Computed values

At the HSE06 ΔSCF on r²SCAN+rVV10 geometries level, a Cl atom (in Cl2OW; bonded to W; one of 2 alike) of reacted WOCl4 (split into Cl2OW (on Si) and 2 × Cl (on Si)) on clean Si(100)-p(2×2) surface with asymmetric dimers (coverage 0.85 per nm²) (remark: not checked against measurements; other products may be lower; less sure, as electrons probably drifted into a level that the hole pulls down) shows a Cl 2p3/2 binding energy minus that of Cl bonded to W in gaseous WOCl4 of -1.71 eV.
At the RPBE level, a 4-atom Au cluster on bare cubic TaN(100), distorted (lowest form found, unreacted with the surface) (remark: the same calculation in r2SCAN+rVV10 missed its lab check; the thin slab's layers came apart, and that gain counts as binding; a larger cell may hold a lower, longer shape; a soft, vacancy-free slab, unlike the real crystal) shows an Eb = [n E_adatom/slab − E_cluster/slab − (n − 1) E_slab]/n of 0.13 eV, a detachment energy of one atom to an isolated adatom of 0.31 eV, an energy per atom relative to the bulk metal of -0.02 eV, a per-atom atomization energy of the supported cluster, to free atoms and the bare surface of 2.47 eV and a ΔE of fission into supported clusters of size 2 and 2 of 0.36 eV.
At the PBE0-D3(BJ)//ωB97X-D3(BJ) level, the gas-phase ion-pair formation e⁻ + NiF(OH) → Ni(OH)⁺ + F⁻ + e⁻ (remark: not checked against measurements) shows a thermochemical threshold Eth(0 K) of 10.15 eV.
At the r²SCAN+rVV10 level, Br/Mo(110) with 7.2 Br atoms nm⁻² adsorbed on the originally clean surface (0.84 nm² cell) shows a mean QTAIM (Bader) atomic charge in the starting surface, surface Mo subsequently bonded to 1 added Br of -0.07 e, a mean Bader charge of surface Mo bonded to 1 added Br, after modification of 0.16 e, an avg. Mo-Mo back bond length, surface before modification, intact bonds, surface Mo with 1 added Br of 2.695 angstrom and a mean Mo–Mo back-bond length after modification, intact back bonds of surface Mo bonded to 1 added Br of 2.686 angstrom.
At the HSE06 on r²SCAN+rVV10 geometries level, Zn+Zr co-substituted GaN in the zinc blende structure (cation site fractions: Zn 8.33%, Zr 8.33%) (stress-free, one quasi-random Ga40Zn4Zr4N48 cell) (remark: not checked against measurements) shows a ΔE vs. wurtzite (B4) of 15.9 meV per formula unit.
At the rev-vdW-DF2 level, clean TiN(100) with adsorbed SiH2Cl2 (coverage 0.86 per nm², intact) (remark: at best metastable, as a reacted form is lower in r2SCAN+rVV10) shows a shortest bond from adsorbate Si to surface N of 1.75 angstrom.
According to ωB97X-D3(BJ), gaseous SiHFCl2⁺ (doublet, cation of: dichlorofluorosilane) has a r(Si-H) of 1.455 angstrom, a r(Si-F) of 1.551 angstrom, a central atom–ligand distance d(Si–Cl) of 2.074 angstrom, an angle subtended at Si by two Cl atoms of 80 degrees, a Cl–Si–F angle of 112 degrees and a Cl–Si–H angle of 116 degrees.
According to DFT-HSE06, a Mn substitutional on Ga (MnGa) in β-Ga2O3 (space group C2/m) (charge 0, spin 2, on the Ga site with 6 O at a mean 2.00 Å, about C1 symmetry, nucleus: O with 2 Ga at 1.81 to 1.90 Å and 1 Mn at 2.07 Å, 2.07 Å from the atom with the most spin) has a ¹⁷O A-tensor eigenvalue of smallest magnitude of -13.0 MHz, an oxygen-17 hyperfine interaction tensor eigenvalue with the middle absolute value of -14.4 MHz, a ¹⁷O principal hyperfine coupling constant (largest in magnitude) of -20.9 MHz and a core spin-polarisation contribution to A_iso(¹⁷O) of 2.32 MHz.
According to HISS, H interstitial defect in amorphous InGaZnO4, cooling rate = 270 K/ps (mean over sites, Fermi level at the conduction band minimum, against ½H2) (remark: a learned potential made the glass; not checked against measurements; some of its traps are shallow in r2SCAN, and may ionise in a larger cell) has a formation energy at charge -1 of 0.12 eV.
According to DFT-r2SCAN, an Ag-vacancy complex (AgW–VW) in W (in the lowest form on its migration path) (remark: the same calculation in PBEsol missed its lab check) has a minimum principal component of the elastic dipole tensor (positive = expansive) of -13.2 eV, a middle principal value of the elastic dipole tensor Pij (positive = expands the crystal) of -8.4 eV and a P1 (elastic dipole principal values ordered P1 ≥ P2 ≥ P3, positive for dilatation of the crystal) of -8.4 eV.
At the a collision-limit estimate on PBE0-D3(BJ) with Lindemann falloff level, the gas-phase reaction NiCl2 → NiCl + Cl (remark: not checked against measurements) shows a log k upper limit (base 10, k in s⁻¹) at 300 °C and 100 Pa N2 of -22.8.
At the B3LYP-D4/C-PCM level, the aqueous cleavage of the Ge-S bond of Ge(OH)3-SGeH3 (a cluster model of sulfur-passivated germanium) by HF2⁻ (3 further explicit waters, etchant at 1 mol/L, associative path) (remark: this method missed its lab check) shows a ΔG at 25 °C from the lower to the upper of the two points defining the ωB97M-V barrier of 74.4 kJ mol⁻¹.
At the ωB97M-V//ωB97X-D3(BJ) level, gas-phase fragmentation of the SbF4⁻ anion to F⁻ and neutral SbF3 (remark: not checked against measurements) shows a dissociation energy D_0 of 2.98 eV.
At the rev-vdW-DF2 level, the band of the antisymmetric C-H stretch of CH3 bonded to N (2 modes per cell) at the reacting site after the step N-H* + SiMe3(NMe2) → N-SiMe2(NMe2)* + CH4 on β-Si3N4(0001) with surface densities of 6.0 nm⁻² for NH2 and 6.0 nm⁻² for NH (1.5 nm² cell) (remark: not checked against measurements; the product may have lower forms) shows an infrared intensity per cell for polarization perpendicular to the surface of 4.5 km/mol.
According to DFT-r2SCAN, B at the Σ3 symmetric tilt boundary with (111) boundary plane and [1-10] tilt axis in fcc Ir (one solute atom per 0.77 nm²) (remark: not checked against measurements) has a segregation energy of the interstitial solute to the free surface, referenced to an interstitial site in bulk Ir, most favourable site on either fracture surface (negative favours segregation) of -1.35 eV.
At the r²SCAN on r²SCAN+rVV10 geometries level, a C atom (in C6H18N3Si; bonded to 3 H and N; one of 6 alike) of reacted SiH(NMe2)3 (split into C6H18N3Si (on Al and Ni) and H (on Ni)) on clean (110) surface of NiAl (coverage 1.08 per nm²) (remark: other products may be lower; the hole is probably overscreened in this small cell) shows a Bader charge on core-ionised C, counting the hole's positive charge of -0.81 e and an extra electrons in the adsorbate's Bader volumes with the core hole relative to the ground state (overestimate of charge transfer) of 0.53.